{"compound": "perovskite CaTiO3 with 2 Na for Ca and 2 Nb for Ti in 8 formula units", "system": "one quasi-random cell, stress-free, space group P1", "method": "r2SCAN+rVV10", "remark": "not checked against measurements", "average bond length at the Na sites [angstrom]": 2.512, "minimum first-shell bond length R_min of Na [angstrom]": 2.308, "ECoN(Na)": 7.1, "maximum sodium offset with respect to its site in the ideal structure [angstrom]": 0.13, "average bond length at the Ca sites [angstrom]": 2.461, "minimum first-shell bond length R_min of Ca [angstrom]": 2.299}